We ran EAM (force field) on Co$_3$Fe$_2$Pt$_5$ (space group P4/mmm) and found that its polycrystalline shear modulus in the Voigt-Reuss-Hill approximation is 62.28 GPa, its polycrystalline Young's modulus (Hill) is 171.1 GPa, its elastic constant C$_{11}$ is 335.4 GPa, its elastic constant C$_{12}$ is 157.8 GPa, its elastic constant C$_{13}$ is 204.1 GPa and its elastic constant C$_{33}$ is 240.2 GPa. We ran SevenNet-0 (machine-learned potential) on NiPtTiZn (space group I-4m2) (remark: doubtful: it relaxed to a cell whose proportions differ from the given one's by over 8%) and found that its polycrystalline shear modulus in the Voigt-Reuss-Hill approximation is 24.18 GPa, its polycrystalline Young's modulus (Hill) is 69.07 GPa, its elastic constant C$_{11}$ is 189.5 GPa, its elastic constant C$_{12}$ is 141.2 GPa, its elastic constant C$_{13}$ is 152.9 GPa and its elastic constant C$_{33}$ is 174.7 GPa.